Computed values

Co$_{2}$MgLa$_{2}$ (P4/mbm) by DFT (r2SCAN) => density 5.82 g/cm³, energy above competing phases 129 meV/atom, cohesive energy 3.76 eV/atom, states at Fermi level 0.59 per eV per atom
LiAsSe2 (Cc) by r2SCAN+rVV10 => density 4.54 g/cm³, energy above competing phases -22 meV/atom, cohesive energy 3.16 eV/atom
Tl$_{3}$Y$_{10}$Sb$_{3}$ (P$\bar{6}$2m) by r2SCAN+rVV10 => density 6.88 g/cm³, energy above competing phases -23 meV/atom, cohesive energy 4.51 eV/atom, states at Fermi level 0.38 per eV per atom
Mo9O26 (P2/c) by r2SCAN+U => density 4.24 g/cm³, energy above competing phases -1 meV/atom